Computed values

| compound | space group | functional | electronic permittivity by r2SCAN |
|---|---|---|---|
| NaAgAl2F8 | Amm2 | r2SCAN | 2.03 |